Calculated properties

hexagonal CaLaRh4Sn2 in P-6m2, 119Sn Mössbauer resonance by r2SCAN => Sn isomer shift relative to CaSnO3 or SnO2 1.65 mm/s, quadrupole splitting ΔEQ of Sn -1.34 mm/s, Sn-site Vzz 16.1 ×10²¹ V/m², electric field gradient asymmetry η at the tin nucleus 0.00
orthorhombic Ba2Sc2O5 in Pbam by r2SCAN => minimum scandium–oxygen bond distance d_min 1.96 Å, minimum barium–oxygen bond distance d_min 2.69 Å